Calculated properties

| crystal | symmetry | system | method | density of states within about 0.4 eV of the Fermi level [states/eV per atom] |
|---|---|---|---|---|
| HfIrCuAl | F-43m | V substituting for Hf, 1 in 8 | DFT-PBEsol | 0.559 |
| Nb3Au | Pm-3n | Y substituting for Nb, 1 in 24 | HISS | 0.824 |
| AlB2-type HfB2 | - | Ni on the Hf site, site fraction 1/8 | DFT-HSE06 | 0.143 |
| CuNb2Ti | P4mm, tetragonal | Mo on the Ti site, site fraction 1/8 | DFT (LDA) | 1.020 |